HSE06 with spin-orbit coupling gives La3SbTe3 [R3c] a minimum direct gap minus fundamental gap from HSE06 with spin-orbit coupling of 0.00 eV and a HSE06 band gap reduction due to spin-orbit coupling of 0.15 eV. HSE06 with spin-orbit coupling predicts that Cu3NbO4 [I-42m, tetragonal] has a minimum direct gap minus fundamental gap from HSE06 with spin-orbit coupling of 0.06 eV and a HSE06 band gap reduction due to spin-orbit coupling of 0.02 eV.